First-principles data

| crystal | case | method | remark | result |
|---|---|---|---|---|
| dissociation of adsorbed HCl into adsorbed Cl and H on Al/Co-terminated CoAl(110) | - | harmonic transition-state theory on r²SCAN+rVV10//rev-vdW-DF2 | the same calculation in rev-vdW-DF2 missed its lab check on barriers; the saddle is mainly another motion than the bond's breaking; the slab's lower magnetic state isn't used | log10 of the forward rate constant in s⁻¹ (200 °C) 12.9; log10 of the forward rate constant in s⁻¹ (300 °C) 12.7; log10 of the forward rate constant in s⁻¹ (400 °C) 12.6; log10 of the backward rate constant in s⁻¹ (300 °C, per site at unit coverages) -6.1; log10 of the reaction probability per collision from the gas (300 °C) 0.0 |
| reaction Rh(EtCp)(chd)* + O* → Rh(chd)* + cyclo[C(CH2CH3)(O)CHCHCHCH]* on Rh(211) | chd: 1,3-cyclohexadiene | harmonic transition-state theory on rev-vdW-DF2 | this method missed its lab check on barriers; a much lower path may exist; only an estimate, as no saddle converged | log10 of the forward rate constant in s⁻¹ (200 °C, per site at unit coverages) -14.4; log10 of the forward rate constant in s⁻¹ (300 °C, per site at unit coverages) -9.5; log10 of the forward rate constant in s⁻¹ (400 °C, per site at unit coverages) -6.0; log10 of the backward rate constant in s⁻¹ (300 °C, per site at unit coverages) -13.7 |
| bond scission of adsorbed CH2NH2 that gives CH2NH* and H* on molybdenum (110) | - | harmonic transition-state theory on r²SCAN+rVV10//rev-vdW-DF2 | the same calculation in rev-vdW-DF2 missed its lab check on barriers | log10 of the forward rate constant in s⁻¹ (200 °C) 4.7; log10 of the forward rate constant in s⁻¹ (300 °C) 6.1; log10 of the forward rate constant in s⁻¹ (400 °C) 7.1; log10 of the backward rate constant in s⁻¹ (300 °C, per site at unit coverages) -3.3 |
| surface reaction Al(CH3)3Cl_ads → Al(CH3)2Cl_ads + CH3_ads on RuAl(100), Al termination | - | harmonic transition-state theory on r²SCAN+rVV10//rev-vdW-DF2 | the same calculation in rev-vdW-DF2 missed its lab check on barriers; an adsorbate has partly split; only an estimate, as no saddle converged | log10 of the forward rate constant in s⁻¹ (200 °C) 7.9; log10 of the forward rate constant in s⁻¹ (300 °C) 8.8; log10 of the forward rate constant in s⁻¹ (400 °C) 9.5 |